Simulation summary

* Ge(100)-(2×1) with every dimer capped by one SH and one H, the SH groups aligned on one side of the row, surface S atom (bonded to Ge, and to Ti of the adsorbate; 0.2 Å below the adsorbate-free surface's top heavy atom) beside the adsorbed product of the step S-H* + TiCl4 → S-TiCl3* + HCl, coverage 0.78 per nm²: r2SCAN ΔSCF on r2SCAN+rVV10 geometries (remark: its lab check passed, but had no case like this; the product may have lower forms) S 2p3/2 binding energy (referenced to the vacuum level of the adsorbate-free surface, calibrated to one measured line) 166.78 eV
* bare AlN(101̄0) surface, C atom (bonded to 2 H, C and Al; one of 2 alike) of intact adsorbed AlEt3, coverage 1.08 per nm²: HSE06 ΔSCF on r2SCAN+rVV10 geometries (remark: not checked against measurements; partly dissociated, with a bond stretched by over 18%; at best metastable, as a reacted form is lower) XPS chemical shift of C 1s with respect to C bound to 2 H, C and Al in gaseous triethylaluminium -0.80 eV
* monoclinic gallium sesquioxide, substitutional tungsten on the gallium site (WGa), charge 0, spin 3/2, on the Ga site with 6 O at a mean 2.00 Å, about Cs symmetry, nucleus: Ga with 6 O at 1.93 to 2.09 Å, 3.13 Å from the atom with the most spin, mean of 2 alike: DD-PBE0 on HSE06 geometries (remark: the isotropic part lacks core polarization) isotropic hyperfine parameter a(⁶⁹Ga) 51.8 MHz, anisotropic part (A∥ − a_iso)/2 of the ⁶⁹Ga hyperfine interaction 0.79 MHz
* amorphous Al₂O₃ surface at a coverage of 7.2 OH per nm², C atom (bonded to H, 2 C and Zr; one of 5 alike) of intact adsorbed ZrCp(NMe2)3, coverage 0.45 per nm²: r2SCAN ΔSCF on r2SCAN+rVV10 geometries (remark: its lab check passed, but had no case like this; one small patch, and a learned potential made the glass; the surface is metastable, as it has a lower form; at best metastable, as a reacted form is lower; a bond of the surface opens) C 1s binding energy (referenced to the vacuum level of the adsorbate-free surface, calibrated to one measured line) 290.25 eV
* tetragonal strontium titanium trioxide, substitutional vanadium on the titanium site, net spin 0 μB at charge +1 and 1 μB at charge 0: HISS (remark: depends on the cell's size; may include a distortion of the host itself) mass-weighted structural difference ΔQ = (Σ mi ΔR_i²)^½ between charge states +1 and 0 2.35 amu^½ Å, maximum atomic displacement between charge states +1 and 0 0.17 Å
* β-Si₃N₄(0001) slab terminated by 6.0 NH₂ and 6.0 NH per square nanometer of surface, C atom (in C6H18N3Si; bonded to 3 H and N; one of 6 alike) of the adsorbed product of the step N-H* + SiH(NMe2)3 → N-Si(NMe2)3* + H2, coverage 0.67 per nm²: r2SCAN ΔSCF on r2SCAN+rVV10 geometries (remark: its lab check passed, but had no case like this; the product may have lower forms) C 1s binding energy (referenced to the vacuum level of the adsorbate-free surface, calibrated to one measured line) 290.04 eV
* bare RuAl(110) surface, ordered monolayer of the alkyne C20H38 (R-C≡CH → RCC* + ½ H2, R = octadecyl), 3.99 molecules per nm², 1 per cell: r2SCAN+rVV10 on rev-vdW-DF2 geometries (remark: not checked against measurements; r2SCAN+rVV10's magnetism here may be an artefact) energy of reaction per attached molecule starting from the unfunctionalised substrate and the gas (negative if downhill) -3.91 eV, work function of the unfunctionalized surface 4.81 eV
* hydroxylated w-ZnO(0001) with a bridging OH coverage of 5.6 nm⁻², C atom (bonded to O and 2 C, and to O of the surface) of intact adsorbed hexafluoroacetylacetone (enol), coverage 0.92 per nm²: HSE06 ΔSCF on r2SCAN+rVV10 geometries (remark: its lab check passed, but had no case like this; the slab has an unscreened polarization field; the slab's own field lowers the top's lines by roughly 0.2 eV against the substrate's; a bond of the surface opens) C 1s binding energy (referenced to the vacuum level of the adsorbate-free surface, calibrated to one measured line) 291.67 eV
* Si₃H₈(ads) → SiH₃SiH₂SiH₂(ads) + H(ads) on Si-terminated CoSi₂(111) at an EtCp precoverage of 3.4 nm⁻², 1.49 nm² cell: rev-vdW-DF2 (remark: the layer has a lower arrangement that the search missed; the barrier may be too high, as the path starts above the reactants' lowest state) r(Si···H) of the scissile bond in the transition structure 1.56 Å, imaginary frequency of the transition state (magnitude, rigid slab) 25 cm⁻¹, net Bader charge of the adsorbate at the transition state -0.02 e, E_ZPE(TS) − E_ZPE(IS) -0.02 eV
* amorphous InGaZnO₄ surface at a coverage of 6.9 OH per nm², C atom (in C6H16HfN2; bonded to 3 H and C; 0.6 Å below the adsorbate-free surface's top heavy atom) of the adsorbed product of the step O-H* + O-Hf(NEtMe)3* → (O)2Hf(NEtMe)2* + HNEtMe (earlier: Hf(NEtMe)4 binds at O-H and loses NEtMe as HNEtMe), coverage 0.86 per nm²: HSE06 ΔSCF on r2SCAN+rVV10 geometries (remark: not checked against measurements; one small patch, and a learned potential made the glass; the surface is metastable, as it has a lower form; the product may have lower forms) C 1s core-level shift vs. C bound to 3 H and another C in gas-phase TEMAH -0.45 eV
* neutral hydrolysis of the Si–O bond in the Ti silicate model cluster SiF₃-OTi(OH)₃ in water, 3 further explicit waters, in pure water, associative path: PBE0-D3(BJ)/SMD//B3LYP-D4 (remark: this method missed its lab check; the vibrations don't confirm a saddle; includes the metal's uptake of water; the metal may hold too few waters; forms with a further bridge, which can be much lower, were left out) TS3 free energy vs. free reactants (Si-O bond rupture, 25 °C) 50.7 kJ mol⁻¹
* P-4m2 phase of InAlP₂ with carbon substituted for 6.25% of its aluminum atoms (6.8×10²⁰ dopants per cm³), ordered alloy, periodic array of neutral dopants, at the undoped r2SCAN lattice, site symmetry m, no spin-orbit coupling: TASK on r2SCAN geometries (remark: not checked against measurements; another form is close in energy, and other methods may prefer it) doping-induced valence-band-edge shift ΔEv for the lowest split component (majority spin) 0.018 eV, spectral weight, lowest split VBM level (majority spin) 47 %, majority-spin VB edge shift (doped − undoped), second-lowest split level 0.117 eV, share of the valence-band-edge spectral weight in its second-lowest split component (majority spin) 31 %, ΔE of the third-lowest VBM-derived level on doping, majority spin 0.622 eV, spectral weight of the third-lowest VBM-derived level (majority spin) 8 %
* the reaction CH2ICH* → CH2CH* + I* on W(110): rev-vdW-DF2 (remark: this method missed its lab check; the saddle is mainly another motion than the bond's breaking) barrier height from the adsorbed reactant to the transition state 0.01 eV
* second transition state in the aqueous cleavage of the Si-O bond of Si(OH)3-OB(OH)3⁻ (a cluster model of borosilicate glass) by HO2⁻ (keeping its O-O bond), 3 further explicit waters, etchant at 1 mol/L, associative path; at this point: Si-O breaks and 2 H transfers: B3LYP-D4/C-PCM (remark: continuum solvation is poor at so high a charge) d(Si–O) for the bond to the leaving group 2.039 Å, magnitude of the unstable-mode frequency 876 cm⁻¹
* c-boron nitride, substitutional manganese on the boron site (MnB), charge +2, spin 1, about Td symmetry, nucleus: B with 4 N at 1.56 to 1.57 Å, 3.63 Å from the atom with the most spin, mean of 6 alike: r2SCAN on HSE06 geometries nuclear quadrupole coupling constant of ¹¹B -0.24 MHz, net spin within the atom's Voronoi cell 0.000 electrons
* additional chromium atom in the amorphous Si₃N₄ matrix, mean over cells' lowest sites: r²SCAN (remark: not checked against measurements; a learned potential made the glass; the guest binds to a flaw of the glass in some cells) transition level ε(3+/2+) measured from the VBM 0.38 eV, transition level ε(2+/0) measured from the VBM 1.40 eV
* stibnite diantimony trisulfide, substitutional phosphorus on the antimony site (PSb), on the 4c site with 6 S neighbours at a mean 2.84 Å: r2SCAN+rVV10 d_min(P–S), q = +2 1.98 Å, displacement of P from the lattice site in charge state +2 1.75 Å, d_min(P–S), q = 0 2.16 Å, displacement of P from the lattice site in charge state 0 0.42 Å, d_min(P–S), q = -2 2.14 Å, displacement of P from the lattice site in charge state -2 1.23 Å
* InP (indium monophosphide) in F4̄3m, ordered alloy with Te substituting for 1 of 8 P atoms, neutral In8P7Te cell of symmetry F-43m, in tension along [111], other stresses relaxed: r²SCAN elastic strain energy per atom under a tensile strain of 1% 0.5 meV per atom, elastic strain energy per atom under a tensile strain of 2.5% 3.3 meV per atom, elastic strain energy per atom under a tensile strain of 5% 13.8 meV per atom, elastic strain energy per atom under a tensile strain of 7.5% 32.2 meV per atom, elastic strain energy per atom under a tensile strain of 10% 57.9 meV per atom, elastic strain energy per atom under a tensile strain of 12.5% 89.8 meV per atom
* F on O's site in amorphous In-Ga-Zn oxide (In:Ga:Zn = 1:1:4), at an O site originally bonded to Ga at 1.82 Å, Zn at 1.90 Å, Zn at 1.94 Å, Fermi level at the conduction band minimum, against ½F2 and ½O2: HSE06 (remark: a learned potential made the glass; not checked against measurements; one site in one model) E^f (q = +1) -0.58 eV
* hydroxylated anatase TiO2(001), with 4.7 terminal OH per nm², surface Ti atom (bonded to 6 O; 1.4 Å below the adsorbate-free surface's top heavy atom) beside reacted XeF2 (split into Xe (with no bond to the surface) and 2 × F (on Ti)), coverage 0.78 per nm²: HSE06 ΔSCF on r2SCAN+rVV10 geometries (remark: its lab check passed, but had no case like this; the real surface's full reconstruction is left out; its calibration, in a metal, may not carry over; other products may be lower; less sure for a transition metal in a compound) Ti 2p3/2 binding energy (referenced to the vacuum level of the adsorbate-free surface, calibrated to one measured line) 463.51 eV
* a-Si₂N₂O whose surface holds 1.7 NH₂, 3.4 OH and 3.4 NH per nm², O atom (in O4Ru; bonded to Ru) of reacted RuO4 (turned into H2NO4Ru (with NH2 from the slab, on Si)), coverage 0.85 per nm²: r2SCAN+rVV10 (remark: one small patch, and a learned potential made the glass; the surface is metastable, as it has a lower form; other products may be lower) internuclear distance of the oxygen-ruthenium bond 1.66 Å, Δz above the uppermost heavy atom of the adsorbate-free surface 2.0 Å
* a 6-atom Zn cluster on Si(100)-(2×1), with one H on each dimer atom, lowest form found, unreacted with the surface: r2SCAN+rVV10 (remark: this method missed its lab check; a larger cell may hold a lower, longer shape; rests on an intact structure that is metastable against reacting with the surface) island binding energy per atom with respect to well-separated adatoms (> 0 if bound) 0.28 eV, adatom detachment energy (one atom, final state an isolated adatom) 0.44 eV, ΔE per atom relative to bulk metal 1.13 eV, Eb/n relative to isolated gas-phase atoms (positive = bound) 0.56 eV, energy cost of dividing into two surface-bound clusters with 4 and 2 atoms 0.66 eV, energy cost of dividing into two surface-bound clusters with 3 and 3 atoms 0.53 eV
* cubic gallium monoarsenide, boron–arsenic complex (BGa–AsGa), charge +2, atom: B with 4 As at 2.15 to 2.20 Å, part of the defect: HSE06 ΔSCF on r2SCAN geometries (remark: such values missed their lab check, which had only other elements; one k-point can split like atoms by about 0.3 eV) B 1s core-level shift with respect to B_Ga in the 0 charge state 0.53 eV
* HfZrO4 in Pc, C on O's site next to Sc on Hf's site, polar orthorhombic phase, Hf and Zr in alternate (001) planes, charge 0, spin 1/2, on the O site with 2 Hf and 1 Zr at a mean 2.11 Å, about C1 symmetry, nucleus: Hf with 6 O at 2.09 to 2.39 Å and 1 C at 2.23 Å, 2.23 Å from the atom with the most spin: DD-PBE0 on HSE06 geometries (remark: this charge is never the stable one; the isotropic part lacks core polarization) isotropic hyperfine coupling constant of ¹⁷⁷Hf 209 MHz, ¹⁷⁷Hf dipolar HFC A_dip (A∥ = A_iso + 2A_dip) 16.6 MHz
* Al(CH3CH(CH2)CH3)3 adsorbed on Al/Ni-terminated NiAl(110) precovered with 6.1 Cl per nm², 1.64 nm² cell: rev-vdW-DF2 (remark: the layer rearranges into a higher form than its reference, and a lower one may exist; an adsorbed state may be short-lived; it may split as it lands; the search may have missed a lower arrangement of the layer) r_max(Al–C), adsorbate-internal bonds 2.02 Å, maximum C–C bond distance in the adsorbate 1.54 Å
* aqueous conversion of [Ba(C2HO4)(H2O)7]⁺ (tricapped trigonal prismatic, singlet, ligand bound by 2 carboxyl O, protonated at carboxyl O) to [Ba(C2HO4)(H2O)8]⁺ (tricapped trigonal prismatic, singlet, ligand bound by 1 carboxyl O, protonated at carboxyl O), balanced by liquid water; ligand, in any protonation state: oxalate: LC-ωPBE-D3(BJ)/SMD//B3LYP-D4 with no outer waters (remark: not checked against measurements) standard-state Gibbs free energy change (25 °C) 24.5 kJ mol⁻¹
* a Si dangling bond (backed by three O) near the interface of SiO2 on Si(001) (model 3), 3.6 Å into the amorphous SiO2 from interface 2, total charge 0, reaction: Si• + HCl → Si-Cl + H: RPBE (remark: one path at one site in one model; not checked against measurements) reaction energy referenced to isolated reactants, with the products fully separated -0.04 eV
* hydroxylated monoclinic HfO2(001), with 7.6 bridging OH per nm², then modified (OH replaced by Cl: 0.9 per nm²), recoil ejection of HfCl from the surface, kick along the outward normal to the group HfCl as a whole with ligands that it shared with its neighbours, which has 5 Hf-O and 1 Cl-Hf bonds to the surface and whose Hf lies 1.80 Å below the highest atom, 1.06 nm² cell at 0 K: r2SCAN+rVV10 on r2SCAN geometries (remark: not checked against measurements) ΔE for removal of neutral HfCl to infinity (all atoms frozen) 20.57 eV
* tetragonal HfSiO₄ (hafnium(IV) silicate) in I4₁/amd, titanium–fluorine complex (TiHf–FO), charge 0, spin 1/2, about Cs symmetry, nucleus: Si with 4 O at 1.62 to 1.63 Å, 3.45 Å from the atom with the most spin: HSE06 net spin within the atom's Voronoi cell 0.001 electrons, integrated s spin density inside the atomic PAW sphere 0.001 electrons, p-orbital spin population in the atom's PAW sphere 0.001 electrons
* third transition state in the aqueous cleavage of the Ge-Ge bond of GeH(GeH3)(OH)-GeH3 (a cluster model of germanium) by NH2O⁻, 3 further explicit waters, etchant at 1 mol/L, associative path; at this point: H transfer: ωB97M-V/SMD//B3LYP-D4 intrinsic atomic orbital (IAO) charge on the Ge center 1.02 e, IAO charge on the leaving Ge -0.08 e
* amorphous InGaZnO_x (In/Ga/Zn molar ratio 2/3/1), In atom (bonded to 6 O; 3.80 Å from the defect) at an O vacancy holding one H (charge -1; as H on metal; the missing O was bonded to 1 In and 2 Ga; nearest metals In at 1.8 Å, Ga at 1.8 Å, Ga at 2.4 Å, Zn at 2.8 Å and In at 2.9 Å): LAK on r2SCAN geometries (remark: such values missed their lab check, which had only other elements; a learned potential made the glass; metals trap two of the electrons, and in HSE06 such forms are almost never as stable as charge +1) C_Q (e²qQ/h) of ¹¹⁵In -254 MHz
* AlF₃ (aluminium trifluoride), Al knock-on, α-AlF3 structure, bonded to 6 F, 176-atom cell at 0 K, kicked along [-0.73 1 -0.27 0.68], 43° from pointing at a bonded neighbour, on a line that passes 0.8 Å from the F atom 3.6 Å ahead: r2SCAN molecular dynamics greatest distance of the primary recoil atom from its original site for an initial kinetic energy of 11.9 eV 1.35 Å, greatest distance of the primary recoil atom from its original site for an initial kinetic energy of 14.3 eV 1.76 Å, greatest distance of the primary recoil atom from its original site for an initial kinetic energy of 17.2 eV 2.03 Å, greatest distance of the primary recoil atom from its original site for an initial kinetic energy of 20.6 eV 2.33 Å, greatest distance of the primary recoil atom from its original site for an initial kinetic energy of 24.8 eV 3.22 Å, greatest distance of the primary recoil atom from its original site for an initial kinetic energy of 27.1 eV 3.46 Å